DFT results

PBEsol gives the band of the Si-O stretch of O bonded to Hf and Si (mixed with the Hf-O stretch of O bonded to Hf and Si; one mode per cell) at the reacting site after the step O-Hf(C5H5)(NMe2)2* → O-HfH(C5H5)(NMe2)* + MeN=CH2 (earlier: HfCp(NMe2)3 binds at O-H and loses NMe2 as HNMe2) on α-cristobalite SiO$_{2}$(101) surface with 4.9 single silanol groups per nm² (cell covering 1.6 square nanometres) (remark: not checked against measurements; the product may have lower forms) an infrared band strength per cell for out-of-plane polarisation of 380 km/mol.